formula  symmetry  functional  result
K$_2$NiCl$_5$  I4mm, no. 107  PBEsol  shear modulus (Hill average) 6.18 GPa; Young's modulus (Hill average) 16.37 GPa; elastic constant C11 24.92 GPa; elastic constant C12 11.51 GPa; elastic constant C13 12.28 GPa; elastic constant C33 19.49 GPa
FeIr2Al3  P4/mmm  MACE-MPA-0 (machine-learned potential)  shear modulus (Hill average) 125.5 GPa; Young's modulus (Hill average) 318.8 GPa; elastic constant C11 377.4 GPa; elastic constant C12 150.1 GPa; elastic constant C13 158.2 GPa; elastic constant C33 392.4 GPa
Sn5S2SeTe2  C2/m  PET-OMat-S (machine-learned potential)  shear modulus (Hill average) 20.50 GPa; Young's modulus (Hill average) 53.43 GPa; Poisson's ratio (Hill average) 0.303; longitudinal speed of sound in a polycrystal 3.544 km/s; transverse speed of sound in a polycrystal 1.883 km/s; elastic Debye temperature 205.1 K
LuOF  R$\bar{3}$m, no. 166  MACE-MPA-0 (machine-learned potential)  shear modulus (Hill average) 74.08 GPa; Young's modulus (Hill average) 190.6 GPa; elastic constant C11 251.7 GPa; elastic constant C12 98.54 GPa; elastic constant C13 105.3 GPa; elastic constant C33 220.2 GPa